Simulation summary

Formula  System  Method  Remark  Ga 2p core-level shift (CLS) from the mean Ga binding energy in the pristine film [eV]
melt-quenched amorphous InGaZnO₄ (quench rate 3 K/ps)  Ga atom (neighbours O at 1.89, 1.90, 2.00 and 2.13 Å; H at 1.64 Å; nearest metal Zn at 2.87 Å; 1.64 Å from the defect) at interstitial H (charge -1; as H on metal; nearest metals Ga at 1.6 Å, Zn at 1.8 Å, Zn at 2.5 Å, Ga at 2.6 Å and Zn at 2.7 Å)  HSE06 ΔSCF on r²SCAN geometries  not checked against measurements; a learned potential made the glass; usually not the lowest form at this charge; without the cell's charged background, about 0.2 eV higher per unit of positive charge  -0.19